Calculated properties

HSE06 run on ordered CsCdIn0.5Al0.5Te3 in C2/c finished: computed band gap = 2.24 eV
r²SCAN run on Ti3C2O2(0001) surface in R-3m finished: vacuum work function = 5.89 eV
PBEsol, from the optical spectrum run on Na2Zn15Al2 in R-3m, wavelength: 633, thickness: 10 finished: intraband plasma frequency = 5.13 eV
the study of a defect (r²SCAN+rVV10, against HSE06's band edges) run on ordered In1.5Al0.5Ge0.5Si0.5As2 in Cm, V_{In} defect finished: defect formation energy for a midgap Fermi level, minimized over the allowed atomic chemical potentials = 2.17 eV
Boltzmann equation in PET-MAD, on a structure that the potential relaxed and DFT didn't run on Pt2GeP2Se in Pc, temperature: 300 finished: mean LTC at room temperature (phonon Boltzmann equation, machine-learned force field) = 24.82 W m⁻¹ K⁻¹, MLIP-BTE lattice thermal conductivity κ_L in the best-conducting direction at room temperature = 26.82 W m⁻¹ K⁻¹, lowest directional lattice thermal conductivity at room temperature from the Boltzmann transport equation with a machine-learning interatomic potential = 23.54 W m⁻¹ K⁻¹, anisotropy factor κ_lat(max)/κ_lat(min) at room temperature from the BTE with MLIP force constants = 1.14, average isotopically pure lattice thermal conductivity at room temperature (BTE, machine-learning potential) = 25.41 W m⁻¹ K⁻¹, phonon ⟨Γ/ω⟩ at room temperature (MLIP, BTE) = 0.33 %
vdW-DF-cx run on Ge5P12Se5 in Pm finished: magnetic moment per atom = 0.00 μB per atom
r²SCANh run on Ga2ZnSiAs4 in I-42m finished: total (electronic + ionic) dielectric constant = 12.3
r²SCAN run on Cu9Al3Si in P-43m finished: magnetic moment per atom = 0.00 μB per atom
Boltzmann equation in PET-MAD, on a structure that the potential relaxed and DFT didn't run on CuGaSe2 in P-4m2, temperature: 300 finished: relative coherence contribution to the lattice thermal conductivity at room temperature (BTE, machine-learned potential) = 1.05 %, MLIP-BTE ratio of four-phonon to total scattering for heat-conducting modes at room temperature = 15.2 %, phonon mean free path at which the normalized cumulative κ_L reaches 0.5 (BTE with an MLFF, T = 300 K) = 118.5 nm, κ_lat (a axis, 300 K, MLIP-BTE) = 7.83 W m⁻¹ K⁻¹, phononic thermal conductivity κ_ph parallel to the crystallographic b axis at room temperature from the BTE with a machine learning potential (MLP) = 7.83 W m⁻¹ K⁻¹, c-axis κ_lat at room temperature from Boltzmann transport with a machine-learned force field = 6.87 W m⁻¹ K⁻¹
HSE06 run on delafossite cuprous aluminate in R-3m, temperature: 300, grain: 20 finished: c-axis κ_l at room temperature obtained by solving the BTE at the HSE06 level = 76.60 W m⁻¹ K⁻¹ [experiment: thermal conductivity 3.5 W/(m K) (delafossite, 298 K)]
phonons alone in r²SCAN, at 300 K run on Al5Cu3Y2 in P4mm finished: r2SCAN electron mean free path at room temperature = 11.0 nm
r²SCAN+rVV10 run on GaDyTe in P-3m1 finished: formation enthalpy = -1.00 eV atom⁻¹
r²SCAN run on ZnSb2(120) surface in P2_1/c (remark: perhaps lowered by a distortion) finished: surface energy per unit area = 0.41 J/m2
BSE on r²SCAN run on ordered Rb0.75Li0.25Br in R-3c, element: Li finished: E_CBM − E_peak for the first Li K-edge XANES peak (BSE) = 2.4 eV, Li K-edge XLD = 21.80 Mb
r²SCAN+U run on iron dioxide in C2/m finished: mass per unit volume = 4.42 g/cm³, decomposition energy (negative if stable) = 175 meV/atom
r²SCAN+rVV10 run on LiIn2Al3S8 in R3m finished: computed E_g (direct) = 1.69 eV